DFT results

[LAK on r2SCAN geometries] amorphous In-Ga oxide (In:Ga = 1:2), H atom (neighbours Ga at 1.69 Å (which has 4 O), In at 1.91 Å (5 O); nearest O at 2.41 and 2.56 Å) at interstitial H (charge -1; as H on metal; nearest metals Ga at 1.7 Å, In at 1.9 Å, Ga at 3.1 Å, Ga at 3.2 Å and In at 3.2 Å) (remark: such values missed their lab check, which had only other elements; a learned potential made the glass; usually not the lowest form at this charge; includes a lasting rearrangement of the glass): ²H quadrupolar coupling constant (C_Q) = 0.081 MHz, EFG tensor asymmetry = 0.14